## (101) face of alpha-cristobalite SiO$_{2}$ carrying 4.9 hydroxyls per square nanometre as single silanols, V atom (in Cl2HOV; bonded to O and 2 Cl, and to O of the surface) of the adsorbed product of the step O-VCl3* + H2O → O-VCl2(OH)* + HCl (earlier: VCl4 binds at O-H and loses Cl as HCl), θ = 0.61 nm⁻²
PBEsol ΔSCF on r2SCAN+rVV10 geometries results
remark: not checked against measurements; the product may have lower forms; less sure, as electrons probably drifted into a level that the hole pulls down; about the mean of a spin-split line; less sure for a transition metal in a compound
V 2p3/2 XPS chemical shift with respect to V bound to O and 3 Cl in gas-phase VOCl$_{3}$: -1.91 eV